DFT results

diamond (carbon), Se substitutional (Se(C)), spin magnetic moments of 0 and 1 μB in charge states +2 and +1, respectively by r²SCAN (remark: such energies were too low in their lab check) → vertical optical emission energy, conduction band to defect, charge +2 before capture 1.57 eV, optical ionization energy (vertical) for electron detrapping from charge +1 2.68 eV, E_em for hole capture at q = +1 (vertical, if radiative) 1.68 eV, vertical excitation energy from the VBM to the defect level, initial charge state +2 2.79 eV
wurtzite aluminium nitride, Si–vacancy defect pair (Si(Al)–V(Al)), charge 0, spin 1, about C1 symmetry, nucleus: Al with 4 N at 1.87 to 1.89 Å, 3.79 Å from the atom with the most spin, mean of 2 alike by r²SCAN on HSE06 geometries (remark: the isotropic part lacks core polarization) → ²⁷Al isotropic hyperfine coupling constant -13.9 MHz, ²⁷Al dipolar hyperfine coupling b (A_∥ = a_iso + 2b) 0.43 MHz
added lanthanum atom in amorphous SiO2 of normal density made by bond switching, charge q = +2, E_F − E_VBM = E_g/2, mean of the per-cell minimum-energy sites by r²SCAN (remark: not checked against measurements; the glass is a bond-switching model) → heat of solution relative to bulk La -0.78 eV, incorporation energy relative to an isolated La atom -4.71 eV
a bilayer of MoSiGeN4 (N-Ge-N-Mo-N-Si-N from the bottom) on MoSiGeN4 (N-Si-N-Mo-N-Ge-N from the bottom) sliding from AbBcBbA BcCaCcB to AbBcBbA CaAbAaC stacking, sites lettered from the bottom, anions in capitals by rev-vdW-DF2 (remark: not checked against measurements) → line energy of a shear domain wall in the Frenkel-Kontorova model 1.469 eV/nm, tensile DW energy (FK model) 2.479 eV/nm, width of a tensile domain wall in the Frenkel–Kontorova model 11.81 nm
clean Ta(110), F atom (in F4Mo; bonded to Mo, and to Ta of the surface; one of 4 alike) of reacted MoF6 (split into F4Mo (on Ta) and 2 × F (on Ta)), coverage 0.81 × 10¹⁴ cm⁻² by RPBE ΔSCF on r²SCAN+rVV10 geometries (remark: not checked against measurements; other products may be lower) → BE(F 1s) + Φ(adsorbate-free surface) − BE(F 1s, F bonded to Mo in MoF6 gas) -3.67 eV
SiBr3I* → SiBr2I* + Br* on the Mo/Si-terminated (110) surface of tetragonal MoSi2 by optB88-vdW//rev-vdW-DF2 (remark: the same calculation in rev-vdW-DF2 missed its lab check; the barrier may be too low, as DFT didn't follow the whole path) → E_a from the adsorbed reactant 0.30 eV, E_TS relative to the gas-phase reactant -2.48 eV
non-crystalline Na2Si2O5, reaction Na-O + H2 → Na-H + H-O of one molecule with one Na-O bond, at one 2.41 Å bond picked for a low transition state, with the attacked Na bonded to 4 O, and the leaving O to 1 Si and 4 Na at angles of 76°, 89°, 112° and 137° to the bond by r²SCAN+rVV10 (remark: barely checked against measurements; a learned potential made the glass; other bonds change too; probably about 0.2 eV too low, to judge by coupled cluster on molecules; the search is unsure in glasses with a metal; includes the molecule's move from another atom, where it may react more easily) → barrier height from the molecule's lowest-energy configuration adjacent to the bond 1.31 eV
a free-standing (110) film of 6 cation layers cut from rutile (P42/mnm) TiO2, 2×1 cell, bare, doped with 1 Ca for Ti and 1 O vacancy per 38 Å² cell, dopants in the middle layers by r²SCAN+rVV10 (remark: not checked against measurements) → solution energy (taking up rock-salt CaO and giving off rutile TiO2) 1.580 eV per Ca, doping-induced change in vacuum-level offset (absolute value) 0.37 eV